Compound, Space group, System, Theory, Remark, Result
NaMgZnBeScSe5, Pm, -, r2SCAN, -, mean atomic volume 21.6 A^3/atom
CdSi₂As₃I(010), No. 40, -, r2SCAN+rVV10, -, surface energy σ 0.22 J/m^2
ZnPtCs₂(112̄0), No. 164, -, r2SCAN+rVV10, -, surface energy σ 0.33 J/m^2
NiBa₄O₆, No. 167, "neutral oxygen vacancy (VO), O-rich limit", r2SCAN+rVV10, -, defect formation enthalpy ΔH_f 2.71 eV
GeSb(PO4)3, R-3, -, r2SCAN, -, net spin moment 0.00 μB/atom
MoCa₃O₆, No. 14, -, HSE06, -, calculated E_gap 3.80 eV
Zr21Si6C6N22, P-3m1, -, PBEsol, -, modulus of rigidity (G) 175 GPa; Young's modulus (Y) 427 GPa
B2 LuIr, Pm-3m, (110) surface, r2SCAN, -, surface energy σ 1.82 J/m^2
Pr₂CaLi₂B₃ON₃Te₄, No. 5, -, r2SCAN+rVV10, 4f moments left out, net spin moment 0.00 μB/atom
Mo₈BeCa₇Sr₄Ba₁₂O₄₈, No. 8, -, HSE06, -, mean atomic volume 14.4 A^3/atom
PbBa₂TeO₆, No. 12, -, r2SCAN+rVV10, -, mean atomic volume 16.0 A^3/atom
Lu2Tc3Ge, P63/mmc, -, r2SCAN, -, mean atomic volume 17.6 A^3/atom